| formula | space group | system | theory | result |
|---|---|---|---|---|
| CdHgZnS₃ | P3m1, No. 156 | - | DFT-PBE | CBM effective mass 0.07 m0 |
| PbSi₂N₄ | Cc, No. 9 | fixed GeSi₂N₄ cell | HSE06@PBE | computed direct gap Eg,dir 3.085 eV |